Computed values

Q: What does r2SCAN give for a Zn atom (bonded to 5 O; 2.55 Å from the defect) at interstitial H (charge -1; as a hydroxyl; nearest metals Zn at 2.4 Å, Ga at 2.4 Å, Ga at 2.4 Å, Zn at 2.5 Å and Ga at 2.6 Å) in amorphous Ga-Zn mixed oxide with a molar Ga-to-Zn ratio of 2:1 (remark: not checked against measurements; a learned potential made the glass; metals trap two of the electrons; includes a lasting rearrangement of the glass; without the cell's charged background, about 0.2 eV higher per unit of positive charge; with the core hole its sign may differ)?
A: The initial-state chemical shift of the Zn 1s binding energy from its mean in the defect-free film is -0.34 eV and the initial-state Zn 1s core-level shift (CLS) from the same atom's binding energy in the pristine structure is 0.33 eV.

Task: estimate the rev-vdW-DF2//r2SCAN+rVV10 result for the reaction O-WF5* + H2Se → O-WF4(SeH)* + HF (co-reactant's ligand exchange; following O-H* + WF6 → O-WF5* + HF; the grafted W is bonded to one O of the surface) on α-cristobalite SiO$_2$(101) with a single-silanol surface concentration of 4.9 × 10¹⁴ cm⁻² (A$_{cell}$ = 1.63 nm²) (remark: r2SCAN+rVV10 missed its lab check on barriers; a higher saddle may lie on the way).
Answer: E(TS) − E(adsorbed reactants) 0.93 eV, ΔE‡ relative to separated reactants 0.53 eV, reverse energy barrier from the product state before desorption 0.43 eV and overall energy barrier including desorption (largest rise from any state to a subsequent one) 0.96 eV

Task: estimate the TASK on r2SCAN+rVV10 geometries result for 2H-MoS2 (P63/mmc) with I on 1% of the S sites (3.7×10²⁰ cm⁻³) (bulk layered crystal, periodic array of neutral dopants, at the undoped r2SCAN+rVV10 lattice, no spin-orbit coupling) (remark: not checked against measurements; its carriers are neither clearly free nor bound; the conduction band edge is ill-defined).
Answer: ΔE on doping (lowest sublevel of the split CB edge, majority spin) -0.218 eV, spectral weight of the lowest sublevel of the split conduction band edge (majority spin) 28 %, 2nd-lowest majority-spin CBM sublevel shift (doped minus undoped) 0.004 eV, spectral weight of the second-lowest CBM-derived level (majority spin) 59 %, majority-spin ΔE$_{CB}$ of the third-lowest split conduction band edge level on doping 0.149 eV and percentage spectral weight of the third-lowest split CBM level, majority-spin channel 10 %

Q: What does RPBE on r2SCAN geometries give for dissolved Os in TaN (P-6m2) (rich limits set by the pure elements or spontaneous vacancies, ignoring other compounds) (remark: the same calculation in r2SCAN missed its lab check; may not be converged with the cell's size; this route is in doubt)?
A: The Ta-rich equilibrium activation enthalpy of diffusion via V_N, with its most stable site as the zero of energy is 8.02 eV and the activation energy for N-vacancy-mediated diffusion at equilibrium under N-rich conditions, referenced to the most stable site is 13.69 eV.

Q: What does r2SCAN ΔSCF on r2SCAN+rVV10 geometries give for a C atom (bonded to 2 H, C and P) of intact adsorbed BuPO3H2 on adsorbate-free Ru(0001) (adsorption density 0.63 nm⁻²) (remark: its lab check passed, but had no case like this)?
A: The C 1s core-level binding energy relative to E$_F$ (calibrated against one experimental peak) is 285.02 eV.

Task: estimate the DD-r2SCAN result for a pair made of a substitutional indium impurity and a substitutional zinc impurity in diamond cubic Si (Fd$\bar{3}$m) (μ$_{tot}$(q = 0) = 1 μB, μ$_{tot}$(q = -1) = 0 μB) (remark: depends on the cell's size; such values missed their lab check).
Answer: reorganization energy in charge state 0, from the optimized geometry of charge state -1 0.02 eV, Huang–Rhys factor S for relaxation in charge state 0 from the geometry of charge state -1 1.2, effective phonon energy ħΩ in charge state 0, along the 0/-1 configuration coordinate 21 meV, reorganization energy in charge state -1, from the optimized geometry of charge state 0 0.04 eV, Huang–Rhys factor S for relaxation in charge state -1 from the geometry of charge state 0 1.5 and effective phonon energy ħΩ in charge state -1, along the 0/-1 configuration coordinate 26 meV

Task: estimate the DD-r2SCAN result for interstitial O in MgO (Fm-3m) (net spin 0 μB at charge 0 and 1 μB at charge -1) (remark: a lower electronic state was found; one charge is never the lowest (negative U); from an extrapolated curve; such barriers missed their lab check, and real ones can be far lower).
Answer: height of the crossing point above the initial-state minimum in the configuration coordinate diagram, electron capture at q = 0 0.24 eV and Marcus electron-capture barrier, q = 0 0.15 eV

Task: estimate the r2SCAN result for an H on metal at an O vacancy holding one H (charge +1) in amorphous In-Zn mixed oxide with a molar In-to-Zn ratio of 2:1 (remark: such values missed their lab check, which had only other elements; a learned potential made the glass; some sites aren't minima in HSE06; some sites include a lasting rearrangement of the glass).
Answer: site-averaged ²H NMR quadrupolar coupling magnitude C_Q (24 sites) 0.052 MHz, smallest ²H NMR quadrupolar coupling magnitude C_Q in a set of 24 sites 0.022 MHz, highest absolute value of C_Q(²H) across 24 sites 0.084 MHz, 1σ variation over 24 sites in the unsigned ²H NMR quadrupolar coupling C_Q 0.014 MHz, mean ²H abs(C_Q), 15 sites bonded to 2 In 0.053 MHz and size of the quadrupole coupling C_Q of ²H, mean over the 3 sites where it's bonded to 2 In and 1 Zn 0.038 MHz

Q: What does r2SCAN give for Cd migration by the vacancy mechanism in NbSi2 (P6222) (on Si's site, paired with a vacancy of Si)?
A: The Bader charge of Cd in the lowest-energy configuration is -0.08 e, the local magnetic moment on Cd in the most stable configuration is 0 μB, the ground-state relaxation volume is 7.3 Å³, the d$_{min}$(Cd-Si) in the lowest-energy configuration is 2.59 angstrom and the d$_{min}$(Cd-Nb) in the lowest-energy configuration is 2.75 angstrom.

Task: estimate the r2SCAN+rVV10//rev-vdW-DF2 result for the reaction AlCpI2* → AlI2* + (Cp)* on Al/Cu-terminated θ-CuAl2(101) (remark: this method puts whole depositions too far uphill).
Answer: reaction energy E$_{rxn}$, non-interacting separate adsorbates 0.20 eV

Q: What does HISS give for interstitial O in amorphous In-Ga oxide (In:Ga = 1:5) (at a site where it rests at charge 0 as a peroxide ion, with O bonded to Ga at 1.86 Å, Ga at 2.35 Å, and O bonded to Ga at 2.04 Å, Ga at 2.19 Å, In at 2.32 Å) (remark: a learned potential made the glass; not checked against measurements, and a related check on crystals missed; one site in one model; includes a lasting rearrangement of the glass)?
A: The E$_c$ − ε(0/2-) is 1.84 eV and the ε(0/2-) − E$_v$ is 2.43 eV.

Q: What does PBEsol give for Cu substituting for Al at the coincidence interface of NiAl(110) with bcc Ta(110) (one solute atom per 0.70 nm², matched at 2:3 surface cells, rotated by 0°, Ta strained by 0.1% and 0.1%) (remark: the same calculation in r2SCAN missed its lab check; an idealized interface, with no sites tried inside the Ta; the conductor would break within itself first)?
A: The change in Griffith work of interfacial separation per solute atom (Rice-Wang, negative if embrittling), solute on the tantalum fracture surface is 1.66 eV.